Simulation summary

crystal	theory	result
Td-WTe<sub>2</sub>(001) on top of cubic BeS(110)	r2SCAN+rVV10	shortest distance across 3.63 Å; interface dipole -0.0284 eV
fcc Ag(110) on top of orthorhombic HfGeTe<sub>4</sub>(010)	r2SCAN+rVV10	shortest distance across 2.75 Å; interface dipole -0.378 eV
orthorhombic BaTiO<sub>3</sub>(100) on top of cubic Ge(100)	r2SCAN+rVV10	shortest distance across 1.97 Å; interface dipole -0.337 eV
body-centered tetragonal In(110) on top of trirutile Bi<sub>2</sub>MgO<sub>6</sub>(110)	r2SCAN+rVV10	shortest distance across 2.09 Å; interface dipole -2.39 eV
CsCl-type TbZn(110) on top of orthorhombic Bi<sub>2</sub>S<sub>3</sub>(100)	r2SCAN+rVV10	shortest distance across 2.35 Å; interface dipole -0.698 eV
cubic Fe(100) on top of cubic ZnSe(100), fit 2	r2SCAN+rVV10	shortest distance across 2.43 Å; interface dipole -2.17 eV
delafossite PtCoO<sub>2</sub>(01-12) on top of tetragonal CdSnP<sub>2</sub>(100)	r2SCAN+rVV10	shortest distance across 2.19 Å; interface dipole 0.434 eV
body-centered tetragonal In(110) on top of hexagonal NiAs(10-11), fit 3	r2SCAN+rVV10	shortest distance across 2.53 Å; contact potential -0.531 eV
P-6m2 MoP(0001) on Pnma Zr3N4(100)	r2SCAN+rVV10	shortest distance across 2.12 Å; interface dipole 0.628 eV
rhombohedral B<sub>13</sub>C<sub>2</sub>(01-12) on top of orthorhombic Ag<sub>2</sub>O<sub>3</sub>(010)	r2SCAN+rVV10	shortest distance across 1.24 Å; interface dipole -0.930 eV
Pm-3m TmMg(110) on R-3m CaCN2(01-12)	r2SCAN+rVV10	shortest distance across 2.32 Å; interface dipole 2.03 eV
cubic VH<sub>2</sub>(111) on top of trigonal SrGeTeO<sub>6</sub>(0001)	r2SCAN+rVV10	shortest distance across 2.82 Å; interface dipole 0.336 eV
cubic CoSi(100) on top of PbFCl-type CaHBr(001)	r2SCAN+rVV10	shortest distance across 2.79 Å; interface dipole 0.578 eV
L10 MnPt(110) on top of rhombohedral RbHoSe<sub>2</sub>(0001)	r2SCAN+rVV10	shortest distance across 3.74 Å; interface dipole 2.71 eV
1T'-MoTe<sub>2</sub>(001) on top of cubic InAs(110)	r2SCAN+rVV10	shortest distance across 3.57 Å; interface dipole -0.0619 eV
hexagonal NbN(10-10) on top of rhombohedral B<sub>6</sub>As(10-11)	r2SCAN+rVV10	shortest distance across 1.48 Å; interface dipole 0.686 eV
fcc Al(111) on top of trigonal Ge<sub>2</sub>Sb<sub>2</sub>Te<sub>5</sub>(0001)	r2SCAN+rVV10	shortest distance across 2.89 Å; interface dipole -0.226 eV
rock-salt NdSb(100) on top of tetragonal AlInAs<sub>2</sub>(100) [zincblende (110)]	r2SCAN+rVV10	shortest distance across 2.93 Å; interface dipole -0.486 eV
orthorhombic BaAg<sub>2</sub>(011) on top of hexagonal Al<sub>5</sub>C<sub>3</sub>N(0001)	r2SCAN+rVV10	shortest distance across 2.77 Å; interface dipole -0.452 eV
orthorhombic Cu<sub>3</sub>Sn(001) on top of cubic PtP<sub>2</sub>(100)	r2SCAN+rVV10	shortest distance across 2.22 Å; interface dipole -0.707 eV
fcc Au(110) on top of monoclinic TiS<sub>3</sub>(001)	r2SCAN+rVV10	shortest distance across 2.52 Å; interface dipole 0.0845 eV
P-3m1 TiSe2(0001) on I-42d ZnGeP2(101)	r2SCAN+rVV10	shortest distance across 2.31 Å; interface dipole 0.681 eV
fcc Ag(100) on top of monoclinic BiSe<sub>2</sub>(100)	r2SCAN+rVV10	shortest distance across 2.67 Å
fcc Ag(111) on top of cubic Cs<sub>2</sub>PbCl<sub>6</sub>(111)	r2SCAN+rVV10	shortest distance across 2.61 Å; interface dipole -0.699 eV
C15 PrMg<sub>2</sub>(100) on top of tetragonal Cu<sub>2</sub>ZnSiTe<sub>4</sub>(001)	r2SCAN+rVV10	shortest distance across 2.70 Å; interface dipole -1.37 eV
fcc Pt(110) on top of rhombohedral CuAlO<sub>2</sub>(01-12)	r2SCAN+rVV10	shortest distance across 2.17 Å; interface dipole 1.08 eV
cubic GaAs(110) on top of cubic PbTiO<sub>3</sub>(110)	r2SCAN+rVV10	shortest distance across 1.92 Å; interface dipole 1.45 eV
hexagonal Tc(10-10) on top of rhombohedral KDyS<sub>2</sub>(10-14)	r2SCAN+rVV10	shortest distance across 2.37 Å; interface dipole 1.61 eV
cubic TiN(100) on top of trigonal Hf<sub>2</sub>N<sub>2</sub>S(0001)	r2SCAN+rVV10	shortest distance across 2.09 Å; interface dipole -1.48 eV
P6/mmm MgB2(10-10) on I4/mmm Bi2O2Se(103)	r2SCAN+rVV10	shortest distance across 1.37 Å; interface dipole 0.828 eV
Fm-3m TiN(100) on Ibam Na3AgO2(110)	r2SCAN+rVV10	shortest distance across 1.85 Å; interface dipole 1.75 eV
I4/mmm Mn2Au(001) on R-3c PrAlO3(01-12)	r2SCAN+rVV10	shortest distance across 1.88 Å